r2SCAN meta-GGA predicts that K2AcScSe4 (space group P2/m) has a formation energy of -1.94 eV per atom.